Simulation summary

peroxide state of self-trapped holes (charge +2) in amorphous In-Ga oxide with cation ratio In:Ga = 1:2, on atoms up to a few Å from a valence-band-edge O atom initially bound to Ga at 1.87 Å and to In at 2.02 and 2.05 Å, Fermi energy at the conduction band edge, with respect to the perfect film by HISS (remark: a learned potential made the glass; not checked against measurements, and a related check on crystals missed; one site in one model) -> formation energy of the defect in the +2 charge state 3.90 eV
4H-carborundum (P63mc, #186), F_i–O_i, 4H polytype, charge 0, spin 1/2, about Cs symmetry, nucleus: C with 4 Si at 1.89 to 1.91 Å, 2.79 Å from the atom with the most spin by r²SCAN on HSE06 geometries (remark: this charge is never the stable one; in a test radical the isotropic part was over 25% off the all-electron value) -> A_iso(¹³C) 68.7 MHz, dipolar ¹³C hyperfine coupling constant T (A∥ = a_iso + 2T) 8.78 MHz
Pt2CdZn (P4/mmm, #123) by RPBE (remark: not checked against measurements) -> squared Drude plasma frequency (ħω_p)² along a 40.0 eV², square of the intraband plasma energy along the c axis 56.8 eV²
MoBr* on Si-terminated tetragonal MoSi2(112) precovered with 7.3 Si*/nm², in-plane cell area 1.24 nm² by r²SCAN+rVV10//rev-vdW-DF2 (remark: the same calculation in rev-vdW-DF2 missed its lab check on clean surfaces; the search may have missed a lower arrangement of the layer) -> E_f [reference phases: Mo(s), HBr(g), H2(g)] -1.73 eV, ΔΔE_ads vs. clean surface (positive = weaker binding) 0.01 eV
gaseous V(NH2)2⁻, quintet, anion of: diamidovanadium by r²SCAN-D4//ωB97X-D3(BJ) (remark: the triplet is spin-contaminated, so the true gap may differ much; a ground state's spin is unsure; the ion may have a lower form) -> quintet-to-triplet electronic energy change 0.14 eV
a-Ga2O3, O atom (bonded to 4 Ga; 2.96 Å from the defect) at interstitial H (charge -1; as a hydroxyl; nearest metals Ga at 2.4 Å, Ga at 2.4 Å, Ga at 2.5 Å, Ga at 2.8 Å and Ga at 3.2 Å) by DFT-r2SCAN (remark: not checked against measurements; a learned potential made the glass; metals trap two of the electrons, and in HSE06 such forms are almost never as stable as charge +1; includes a lasting rearrangement of the glass; without the cell's charged background, about 0.2 eV higher per unit of positive charge; with the core hole its sign may differ) -> O 1s binding energy shift without final-state effects, relative to the O average in the defect-free film 0.14 eV, initial-state chemical shift of the O 1s XPS binding energy from the same atom's defect-free value -0.53 eV
IrHF3 → IrHF2 + F (gas phase) by ωB97M-V//ωB97X-D3(BJ) (remark: not checked against measurements) -> D_0 2.82 eV
gas-phase dissociation Sn(CH2Ph)Cl3⁻ → SnCl3⁻ + CH2Ph by ωB97M-V//ωB97X-D3(BJ) (remark: not checked against measurements) -> dissociation energy D_0 0.24 eV
CH3CHCH2* → CH2CHCH2* + H* on Al/Rh-terminated RhAl(110) by optB88-vdW//rev-vdW-DF2 (remark: not checked against measurements) -> ΔrE for separately adsorbed species -0.03 eV
aqueous half-reaction [MoF2(OH)2(H2O)2] + e⁻ ⇌ [MoF2(OH)2(H2O)2]⁻ by ωB97M-V/SMD//B3LYP-D4 with 12 explicit outer waters (remark: the method's mean absolute error on like measurements is 0.19 V) -> standard electrode potential relative to the standard hydrogen electrode (SHE) -0.29 V
neutral V atom interacting with a neutral Fe atom in vacuum, lowest-lying state found, measured from the free-atom dissociation limit by scalar-relativistic ωB97M-V (remark: not checked against measurements) -> interatomic potential energy U(r) at r = 1.1 Å 27.52 eV, interatomic potential energy U(r) at r = 1.2 Å 14.18 eV, interatomic potential energy U(r) at r = 1.3 Å 6.783 eV, interatomic potential energy U(r) at r = 1.4 Å 3.072 eV, interatomic potential energy U(r) at r = 1.5 Å 1.394 eV, interatomic potential energy U(r) at r = 1.6 Å 0.488 eV
amorphous InGaZnO4, O atom (bonded to 2 In and 2 Zn; 2.78 Å from the defect) at an O vacancy holding one H (charge -1; as H on metal; the missing O was bonded to 1 In and 2 Ga; nearest metals Ga at 1.5 Å, Zn at 1.6 Å, Zn at 2.3 Å, Ga at 2.5 Å and Ga at 3.0 Å) by LAK on r²SCAN geometries (remark: such values missed their lab check; a learned potential made the glass; metals trap two of the electrons, and in HSE06 such forms are almost never as stable as charge +1) -> oxygen-17 quadrupolar coupling C_Q 2.07 MHz